formula, space group, method, electron effective mass [electron masses]
triclinic YPSe2S2, "P-1, triclinic", r²SCAN+rVV10, 0.93